Calculated properties

r²SCAN gives Au2Pd6Mg (P42/mnm) an EFG Vzz (Au) of -6.53 ×10²¹ V/m² and a η of the EFG at Au of 0.22.
r²SCAN + SOC gives Co2SbTe3 (Pm) a magnetocrystalline anisotropy K of 0.34 MJ/m³ and a magnetic anisotropy ΔE of 0.14 meV per magnetic atom.
r²SCAN predicts that RhSr4Sb (C2/c) has an EFG Vzz (Sb) of 6.52 ×10²¹ V/m², a η of the EFG at Sb of 0.45, a magnitude of the Sb quadrupole coupling constant of 85.6 MHz and a highest zero-field quadrupole resonance frequency of the Sb nuclei of 24.8 MHz.
r²SCAN gives the 197Au Mössbauer spectrum of BaNi3Au2 (P6/mmm) a nuclear quadrupole splitting of Au of -3.96 mm/s, an EFG Vzz (Au) of -37.4 ×10²¹ V/m² and a η of the EFG at Au of 0.00.
r²SCAN + SOC predicts that V2TiS6 (C2/m) has a V orbital moment for magnetization along [0.41 0 1] of -0.017 μ_B.
HSE06 + SOC predicts that Ti3GaC2 (P63/mmc) has an intrinsic c-axis thermopower at room temperature of -2 uV/K, an intrinsic c-axis thermopower at 600 K of -2 uV/K and an intrinsic c-axis thermopower at 900 K of -7 uV/K.
GW (G₀W₀@r²SCAN) gives InZnAgTe3 (Cm) a computed Eg (direct) of 1.21 eV, a computed band gap including spin-orbit coupling of 1.09 eV and a computed minimum direct band gap with spin-orbit coupling of 1.09 eV.
r²SCAN predicts that In5La3O12 (Ia-3d) (calculated at 300 K) has a median phonon MFP for thermal transport of 100 nm, a thermal-conductivity-weighted median phonon group velocity of 2.7 km/s and a median lifetime of heat-carrying phonons of 36 ps.
r²SCAN+rVV10 predicts that tantalum nitride (11-20) (P-62m)/arsenic pentoxide (100) has an interface dipole (ID) of -0.92 eV.
r²SCAN predicts that Co3TbB2 (P6/mmm) (remark: The state that began with all its spins parallel has moments of quite other sizes, and lies 17 meV per spin above this order in r2SCAN, which is far less than in the model. So its spins don't follow the model, and none of these values can be relied on) has a θCW without 4f moments of 20 K.
r²SCAN+U gives Ti2MnGeO6 (R3) a √⟨u_c²⟩ of Mn at 298 K of 0.102 Å, a Mn RMS displacement ⊥ c at 298 K of 0.102 Å, a √⟨u_c²⟩ of Ti at 298 K of 0.093 Å, a Ti RMS displacement ⊥ c at 298 K of 0.073 Å, a √⟨u_c²⟩ of Ge at 298 K of 0.083 Å and a Ge RMS displacement ⊥ c at 298 K of 0.084 Å.
r²SCAN predicts that CoFe12Ge3 (Pm-3m) has an energy of the lowest-lying plasmon of 17.07 eV.
r²SCAN shifted to the HSE06 gap predicts that OsTl3Na3O8 (C2/m) has a real part of the complex refractive index at 589 nm of 1.90.
r²SCAN gives PtCoVNb (Pmmm) an EFG Vzz (Pt) of -7.03 ×10²¹ V/m² and a η of the EFG at Pt of 0.05.
r²SCAN gives Al2AuCuSe4 (I-42m) a magnitude of the Au quadrupole coupling constant of 72.8 MHz and a highest zero-field quadrupole resonance frequency of the Au nuclei of 36.4 MHz.
r²SCAN + SOC predicts that Mn2SrAs2 (I4/mmm) has a magnetic anisotropy ΔE of 0.15 meV per magnetic atom.
r²SCAN predicts that the interface between Fe3W and amorphous silica (remark: a learned potential made the glass) has an unrelaxed Wad of 1.544 J/m2.
r²SCAN + SOC gives RuCsCl6 (R-3m) a Ru orbital magnetic moment (spin quantization axis along c) of 0.019 μ_B, an orbital moment per Ru atom (M ∥ a) of 0.015 μ_B and an orbital moment per Cl atom (M ∥ a) of 0.006 μ_B.
r²SCAN predicts that Ir3Rh3V2 (P-6m2) has an EFG Vzz (Ir) of 6.47 ×10²¹ V/m², a η of the EFG at Ir of 0.05, a magnitude of the Ir quadrupole coupling constant of 128 MHz and a highest zero-field quadrupole resonance frequency of the Ir nuclei of 63.9 MHz.
r²SCAN with HSE06 band edges gives a Pr atom occupying a K lattice site (Pr_K) in CrMnK3O8 (R3m) (3a site at x = 0, y = 0, z = 0, in equilibrium with the competing phases the host would decompose into) (remark: further charges may be stable) a formation energy with the Fermi level at midgap of -0.87 eV.
r²SCAN predicts that P2O5 (Fdd2) (at 300 K) has a frequency at 50% cumulative lattice thermal conductivity for 100 nm grains of 152 cm⁻¹ and a frequency at 90% cumulative lattice thermal conductivity for 100 nm grains of 434 cm⁻¹.
r²SCAN gives a Ca atom occupying a Zr lattice site next to a N atom occupying an O lattice site (Ca_Zr–N_O) in monoclinic ZrO2 (P21/c) (remark: the host may rearrange around Ca_Zr–N_O(0)) a transition level (3-/0) above Ev of 1.69 eV.
r²SCAN gives BaIrIn3 (Pnma) a magnitude of the Ir quadrupole coupling constant of 39.8 MHz and a highest zero-field quadrupole resonance frequency of the Ir nuclei of 21.6 MHz.
r²SCAN + SOC gives AlCr2B2 (P4/mbm) a Cr orbital magnetic moment (spin quantization axis along c) of 0.008 μ_B.
r²SCAN+rVV10 predicts that the 197Au Mössbauer spectrum of RbK3Au2Bi2 (Pm) has a nuclear quadrupole splitting of Au of -4.58 mm/s, an EFG Vzz (Au) of -43.2 ×10²¹ V/m² and a η of the EFG at Au of 0.01.
r²SCAN gives Pd2Y3 (R-3) an energy width ΔE of the hyperbolic window of 0.00 eV.
r²SCAN+rVV10 predicts that P-43m Cu3NbSe4(100) on Fd-3m Si(100) has a work of separation W_sep of 0.63 J/m2 and an interface dipole (ID) of 0.20 eV.
HSE06 + SOC predicts that AlGaSrTe4 (P4/nbm) has an undoped electrical conductivity over relaxation time at 600 K of 9.3e-06 ×10¹⁸ per Ω m s.
r²SCAN with HSE06 band edges predicts that Nb on Sn's site in BiSnSbO6 (P312) (in the growth that favours it most) (remark: further charges may be stable) has an E_form at the VBM (q = +1) of -1.55 eV, an E_form at the VBM (q = 0) of 1.02 eV and an E_form at the VBM (q = -1) of 4.18 eV.
r²SCAN gives IrV5 (Cmmm) an EFG Vzz (Ir) of 25.4 ×10²¹ V/m², a η of the EFG at Ir of 0.19, a magnitude of the Ir quadrupole coupling constant of 501 MHz and a highest zero-field quadrupole resonance frequency of the Ir nuclei of 252 MHz.
r²SCAN+rVV10 predicts that NH4BAsO4F (Cc) has a 1D u_rms(N) at 0 K of 0.072 Å, a 1D u_rms(H) at 0 K of 0.145 Å, a 1D u_rms(B) at 0 K of 0.054 Å, a 1D u_rms(As) at 0 K of 0.037 Å, a 1D u_rms(O) at 0 K of 0.059 Å and a 1D u_rms(F) at 0 K of 0.066 Å.
r²SCAN with HSE06 band edges predicts that an O atom occupying a N lattice site (O_N) in orthorhombic MgSiN2 (Wyckoff position 4a at (0.05, 0.6, 0.36), chemical potentials most favourable to the defect) has a formation energy with the Fermi level at midgap of 0.70 eV.